First-principles data

Calculations on Y₂Si₇O₂ (No. 166) with Slack's formula on r2SCAN's elastic constants yield a lattice thermal conductivity at 300 K from the Slack model of 10.6 W/m-K.

Calculations on ScAlO3 (Pbcn) with Slack's formula on r2SCAN's elastic constants yield a lattice thermal conductivity at 300 K from the Slack model of 4.0 W/m-K.

Calculations on TlGeTaO₅ (No. 33) with Slack's formula on r2SCAN's elastic constants yield a lattice thermal conductivity at 300 K from the Slack model of 2.0 W/m-K.

Calculations on KZnCrO4F (Pna21) with Slack's formula on r2SCAN's elastic constants yield a lattice thermal conductivity at 300 K from the Slack model of 0.9 W/m-K.

Calculations on Cs₆K₄Pd₃Pt₂C₁₀ (No. 8) with Slack's formula on r2SCAN's elastic constants yield a lattice thermal conductivity at 300 K from the Slack model of 0.2 W/m-K.

With Slack's formula on r2SCAN's elastic constants, we obtain for Ti₅Ni₄CuGaGe₄ (No. 160) a lattice thermal conductivity at 300 K from the Slack model of 13.0 W/m-K.

Calculations on CsScBr₄ (No. 14) with Slack's formula on r2SCAN's elastic constants yield a lattice thermal conductivity at 300 K from the Slack model of 0.3 W/m-K.

Calculations on ScAsS₃ (No. 62) with Slack's formula on r2SCAN+rVV10's elastic constants yield a lattice thermal conductivity at 300 K from the Slack model of 5.2 W/m-K.

Calculations on Pt2TiO6 (P42/mnm) with Slack's formula on r2SCAN+U's elastic constants yield a lattice thermal conductivity at 300 K from the Slack model of 3.6 W/m-K.

With Slack's formula on r2SCAN's elastic constants, we obtain for Zn₃BeSe₄ (No. 215) a lattice thermal conductivity at 300 K from the Slack model of 5.1 W/m-K.

With Slack's formula on r2SCAN's elastic constants, we obtain for beryllium silicate (No. 148) a lattice thermal conductivity at 300 K from the Slack model of 9.4 W/m-K.

With Slack's formula on r2SCAN's elastic constants, we obtain for CoAl₅Te₃O₁₈ (No. 12) a lattice thermal conductivity at 300 K from the Slack model of 11.8 W/m-K.

Calculations on GaCrF6 (P312) with Slack's formula on r2SCAN+U's elastic constants yield a lattice thermal conductivity at 300 K from the Slack model of 11.9 W/m-K.

Calculations on Li₃Be₃As₂P (No. 129) with Slack's formula on r2SCAN's elastic constants yield a lattice thermal conductivity at 300 K from the Slack model of 6.0 W/m-K.

Calculations on Tl₂Ba₂Mg₁₁Sb₂F₃₄ (No. 2) with Slack's formula on r2SCAN's elastic constants yield a lattice thermal conductivity at 300 K from the Slack model of 1.4 W/m-K.

With Slack's formula on r2SCAN+rVV10's elastic constants, we obtain for Sc₂₅Pt₄Au₂₁Sn₂₁Sb₄ (No. 160) a lattice thermal conductivity at 300 K from the Slack model of 1.6 W/m-K.